Calculated properties

Q: What does r2SCAN+rVV10 give for the etch step *InF2 + *O + HF(g) + H2O(g) → *InF2-F + *O-H + H2O(g) (HF splitting its H-F bond over InF2 and O, with H2O as the proton's relay) on fluorinated bixbyite In2O3(111), with 3.4 bridging F per nm² (1.78 nm² cell)?
A: The product In-F bond length (new bond) is 2.02 Å and the product O-H bond length (new bond) is 1.00 Å.